## potassium manganese hydride K2MnH6 (#225)
DD-r2SCANH results
net spin moment: 0.33 μB per atom

## scandium zirconium nitride Sc3Zr2N4 (#166)
SevenNet-l3i5 (machine-learned potential) results
bulk modulus B: 157 GPa

## CrIr8 (I4/mmm), Au substituting for Ir (next to 1 Cr and 11 Ir), 1 in 24
r2SCAN results
lattice parameter along the a axis: 8.125 angstrom
lattice parameter c: 3.820 angstrom
⟨d_NN⟩ (dopant site, 12-fold coordination): 2.764 angstrom
change in average atomic volume: 0.780 %

## erbium silver silicide ErAgSi (#189)
PBEsol+SOC results
density of states N(E) averaged over approximately E_F ± 0.2 eV: 2.298 states/eV per atom
maximum site-projected spin moment: 2.442 μB
largest absolute orbital contribution to an atom's magnetic moment: 3.744 μB

## lanthanum rhodium antimonide LaRhSb2 (#129), (101) surface, 12.0 Å slab
r2SCAN+D3(BJ) results
surface energy per unit area: 0.94 J/m²

## NbMn4P2 (P42/mnm), (100) surface, 16.7 Å film
MACE-MPA-0 (machine-learned potential) results
surface energy per unit area: 1.95 J/m²

## calcium copper sulfide CaCu3S3 (#148), substitutional barium on the calcium site (BaCa), 1/8 substitution
SevenNet-l3i5 (machine-learned potential) results
energy of substitution: 0.52 eV

## scandium rhodium copper silicide ScRhCuSi2 (#119)
r2SCAN results
density of states N(E) averaged over approximately E_F ± 0.4 eV: 0.538 states/eV per atom

## Ni-Sn compound Ni5Sn (#65), (100) surface, 5.5 Å slab
BEEF-vdW results
vacuum work function: 4.91 eV

## C11b molybdenum digermanide, substitutional cadmium on the germanium site (CdGe), 25% Cd-doped
WC results
density of states N(E) averaged over approximately E_F ± 0.4 eV: 0.571 states/eV per atom

## Ca4Pt3 (R-3m), (10-11) surface, 8.3 Å film
HSE06 results
remark: doubtful: it includes the strain energy of another functional's geometry
surface energy per unit area: 0.83 J/m²

## VMn2Zn (P4/mmm), (110) surface, 8.2 Å film
LDA results
remark: doubtful
density of states N(E) averaged over approximately E_F ± 0.2 eV: 0.891 states/eV per atom
spin polarization around the Fermi energy: -27.74 %
maximum site-projected spin moment: 2.456 μB

## ZrNbCGe (P-3m1), neutral Ge-on-Nb antisite, 32-atom cell
r2SCAN results
density of states N(E) averaged over approximately E_F ± 0.4 eV: 0.380 states/eV per atom

## barium gold antimonide BaAuSb (#194), neutral antimony vacancy (VSb), 24 atoms per supercell, pure elements as reference
r2SCAN results
defect formation enthalpy ΔH_f: 2.79 eV

## KGeTaS5 (P-1)
HSE06 results
calculated largest energy gap near the Fermi level: 1.677 eV
calculated gap between the highest occupied and lowest unoccupied levels: 1.677 eV

## Zr-Ir-Cu compound Zr6IrCu5 (#65), (010) surface, 20.4 Å slab
r2SCAN results
calculated energy band gap: 0.00 eV